First-principles data

rhombohedral Al3CuIr2Ru2 (#166), (11-20) surface plane, 4.2 Å thick film
functional: DFT-HSE06
remark: doubtful: it includes the strain energy of another functional's geometry
surface energy γ: 2.52 J/m2

tetragonal BaSi2Zn2 (#139), (100) surface plane, 8.9 Å thick film
functional: PET-OMAD-S (machine-learned potential)
surface energy γ: 0.81 J/m2

monoclinic AlAs2Ga2N (#8), (010) surface plane, 3.7 Å thick film
functional: MACE-MPA-0 (machine-learned potential)
surface energy γ: 0.41 J/m2

monoclinic GeHfSiTi (#11), (010) surface plane, 5.5 Å thick film
functional: DFT-PBEsol
surface energy γ: 1.87 J/m2

CuGa2AsSe2 (Cmc21), (110) surface, 11.9 Å film
functional: PET-OMAD-S (machine-learned potential)
surface energy γ: 0.35 J/m2

rhombohedral AsBa2Pd6Si (#166), (11-20) surface plane, 10.0 Å thick film
functional: r2SCAN+SOC
remark: doubtful: it includes the strain energy of another functional's geometry
surface energy γ: 0.91 J/m2

tetragonal LaSc5Zn4 (#123), (110) surface plane, 7.0 Å thick film
functional: DFT-HSE06
remark: doubtful: it includes the strain energy of another functional's geometry
surface energy γ: 1.25 J/m2

trigonal IMgO6Tl (#149), (11-20) surface plane, 7.8 Å thick film
functional: DFT-PBEsol
surface energy γ: 1.15 J/m2